First-principles data

TlZr2N MAX phase | DFT-r2SCAN | electron-phonon resistivity at 300 K 43.5 uOhm cm
lanthanum thorium beryllium silicide (LaThBeSi3) (Fmmm) | DFT-r2SCAN | electron-phonon resistivity at 300 K 29.9 uOhm cm
titanium technetium hydride (Ti3TcH4) (P4/mmm) | DFT-r2SCAN | electron-phonon resistivity at 300 K 14.7 uOhm cm
MgHg2 (I4/mmm) | DFT-PBEsol | electron-phonon resistivity at 300 K 11.9 uOhm cm